Simulation summary

DFT-r2SCAN predicts that monoclinic intermetallic Ti$_3$VMo in No. 11 has a maximum atomic magnetic moment μ$_{max}$ of 1.64 μB, a saturation magnetization of 0.00 T, an absolute spin polarisation at the Fermi level of 0.00 % and an energy gain of the FM state over the most stable alternative spin configuration of -57 meV per magnetic atom.